Calculated properties

compound & space group & method & mean Bader basin volume (Mg) [Å³] & mean Bader basin volume (Fe) [Å³] & mean Bader basin volume (Ru) [Å³] & mean Bader basin volume (Ge) [Å³] \\
\hline
Mg2FeRuGe2 & Ibam & r2SCAN & 6.4 & 14.0 & 19.7 & 26.8 \\